Task: estimate the PBEsol result for Zr2Pt2S2Te5Se [Cm].
Answer: density of states within about 0.4 eV of the Fermi level 0.276 states/eV per atom

Task: estimate the rVV10 result for AlIn3Se8 [Cm] (remark: doubtful: the gap is so narrow that the bands may be crossed or inverted).
Answer: calculated band gap 0.1 eV

Task: estimate the rSCAN result for Cs₂AuI [Fm3̄m].
Answer: electron effective mass 0.39 m_e

Q: What does SevenNet-l3i5 (machine-learned potential) give for Ba₃InO₄F [I4/mcm] (remark: without LO-TO splitting)?
A: The highest zone-center phonon is 577 cm-1.